We ran r²SCAN on TaTcIrAl in F-43m and found that its states at Fermi level with spin-orbit coupling is 0.03 per eV per atom.